* lattice diffusion of Cd in fcc Cu: RPBE (remark: the same calculation in r2SCAN missed its lab check) excess energy of Cd on a substitutional site over the most favorable Cd configuration there 0.00 eV, relative stability of the Cd_Cu–V_Cu pair (energy above the most stable Cd state there) 0.79 eV